| compound | space group | system | method | result | measured |
|---|---|---|---|---|---|
| La3Mg7In2 | R-3m, No. 166 | - | DFT (r2SCAN) | real permittivity ε′ at 633 nm -13; ε″(633 nm) 20 | - |
| Cs2SiOS2 | P-1, No. 2 | - | r2SCAN+rVV10 | zz component of the Si electric-field-gradient tensor in its principal axis system 3.66 ×10²¹ V/m²; EFG asymmetry parameter η at the Si site 0.23; zz component of the O electric-field-gradient tensor in its principal axis system 6.55 ×10²¹ V/m²; EFG asymmetry parameter η at the O site 0.75; absolute value of the nuclear quadrupole coupling constant of oxygen 4.05 MHz; highest-frequency O NQR line 1.12 MHz | - |
| Ca6Ag5Al | Immm, No. 71 | - | DFT (r2SCAN) | interband ε2 at 0.5 eV 91; interband ε2 at 0.75 eV 37; interband ε2 at 1 eV 12; interband ε2 at 1.25 eV 6.1; interband ε2 at 1.5 eV 4.0; interband ε2 at 2 eV 6.1 | - |
| C7H6Cl2O3S | P-1, No. 2 | - | r2SCAN+rVV10 | elastic modulus c44 10.1 GPa; elastic modulus c55 5.3 GPa; elastic modulus c66 5.4 GPa; elastic modulus c14 1.4 GPa; elastic modulus c15 2.5 GPa; elastic modulus c16 0.4 GPa | - |
| Gd2TeS2 | P-3m1, No. 164 | - | r2SCAN+rVV10 | site-averaged Gd spin moment (incl. induced contributions) 7 Bohr magnetons | - |
| Ca2SnI6 | P-31m, No. 162 | Mössbauer signal from 119Sn nuclei | r2SCAN+rVV10 | Sn isomer shift relative to CaSnO3 or SnO2 4.06 mm/s; ΔEQ(Sn) -0.03 mm/s; zz component of the Sn electric-field-gradient tensor in its principal axis system 0.33 ×10²¹ V/m²; EFG asymmetry parameter η at the Sn site 0.00 | - |
| ScNi6Si4 | P-6m2, No. 187 | - | DFT (r2SCAN) | interband ε2 at 3 eV 12; interband ε2 at 5 eV 9.4 | - |
| C10H10N4 | P-1 | - | r2SCAN+rVV10 | average Bader charge of C 0.38 e; average Bader charge of H 0.14 e; average Bader charge of N -1.31 e | - |
| wolframite-type FeVO4 | P2/c | - | r2SCAN+U | calculated minimum direct energy gap 2.05 eV | FeVO4 (P-1): optical gap = 2.1 eV |
| K3AmSb2O6 | P-3m1, No. 164 | - | DFT (r2SCAN) | basal-plane hole effective mass 6.0 m0; c-axis hole mass mh,c 24 m0 | - |
| Y2AuAl | P4/mmm, No. 123 | - | DFT (r2SCAN) | average Bader charge of Y 1.56 e; average Bader charge of Au -1.73 e; average Bader charge of Al -1.40 e | - |
| CsCu2AuS2 | C2/m, No. 12 | - | DFT (r2SCAN) | electronic band gap at the r2SCAN level without SOC 1.56 eV | - |